When Cs₂SiS₃ (C2/m, #12) is calculated with r2SCAN+rVV10, the calculated widest gap near the Fermi level is 3.394 eV and the calculated gap between filled and empty levels is 3.394 eV.
We ran DD-RSH-CAM on Cr substituting for Ge in thortveitite-type Sc2Ge2O7 (C2/m) (1 in 6) and found that its calculated widest gap near the Fermi level is 6.761 eV, its calculated gap between filled and empty levels is 6.761 eV, its net spin moment of the cell is 2 μB and its largest spin moment on one atom is 1.775 μB.